Simulation summary

Within r²SCAN+SOC, the (001) surface of LaRuIn4 (No. 51) (22.2 Å film) is found to have a workfunction of 3.34 eV.
Within DFT (r2SCAN), the (100) surface of SrPd2Bi (Pna21) (11.6 Å film) is found to have a workfunction of 2.76 eV.
Within DFT (r2SCAN), the (110) surface of Ni8Cu (No. 139) (20.8 Å film) is found to have a workfunction of 4.88 eV.
The (10-11) surface of D019 trititanium aluminide (16.8 Å film) was studied in DFT (r2SCAN), where its workfunction equals 3.98 eV.
The (110) surface of MoNi2Al (No. 123) (5.7 Å film) was studied in MS-B86bl, where its workfunction equals 4.44 eV.
Within HSE12s, the (10-10) surface of Ag2CrO2 (P-3m1) (10.1 Å film) (remark: doubtful: this k-mesh is coarse for a metal) is found to have a workfunction of 5.10 eV.
The (010) surface of ordered Rb0.5K0.5Au (No. 38) (7.0 Å film) was studied in DFT (r2SCAN) (remark: doubtful: the cells may differ in a second way, such as a distortion that only some of them made, so their differences needn't come from the stated change), where its workfunction equals 2.77 eV.
The (10-10) surface of Ca2Cu3 (P-3m1) (10.6 Å film) was studied in DFT (PBEsol), where its workfunction equals 3.17 eV.
The (100) surface of CaLa2Pd (Pnma) (11.1 Å film) was studied in vdW-DF3-opt1, where its workfunction equals 2.89 eV.
The (110) surface of half-Heusler YbPdBi (4.7 Å film) was studied in v2-sregTM, where its workfunction equals 3.71 eV.
Within HSEsol+SOC, the (001) surface of LaIrGe (P213) (9.7 Å film) is found to have a workfunction of 3.53 eV.
Within DFT (PBEsol), the (311) surface of cubic samarium dihydride (8.2 Å film) is found to have a workfunction of 2.52 eV.